DFT results

Formula, Space group, Theory, Remark, Formation energy [eV/atom]
lanthanum manganese indium sulfide La3MnInS7, "P6_3, #173", PBEsol, not the ground state, -1.62